| Crystal | System | Method | Remark | Result |
|---|---|---|---|---|
| amorphous Ga-Zn oxide (Ga:Zn = 5:1) | O atom (bonded to 2 Ga and 1 Zn; 3.10 Å from the defect) at an O vacancy (charge +2; the missing O was bonded to 1 Ga and 2 Zn; nearest metals Ga at 2.3 Å, Zn at 2.9 Å, Ga at 2.9 Å, Zn at 2.9 Å and Ga at 3.3 Å) | HSE06 on r2SCAN geometries | such values missed their lab check; a learned potential made the glass | quadrupole coupling C_Q of ¹⁷O 6.87 MHz |
| CCH₂CH₂CO* + O* -> CCHCH₂CO* + OH* on Ru (0001) | - | harmonic transition-state theory on RPBE//rev-vdW-DF2 | - | log10 of the forward rate constant in s⁻¹ (200 °C, per site at unit coverages) -4.4; log10 of the forward rate constant in s⁻¹ (300 °C, per site at unit coverages) -1.4; log10 of the forward rate constant in s⁻¹ (400 °C, per site at unit coverages) 0.7; log10 of the backward rate constant in s⁻¹ (300 °C, per site at unit coverages) 5.4 |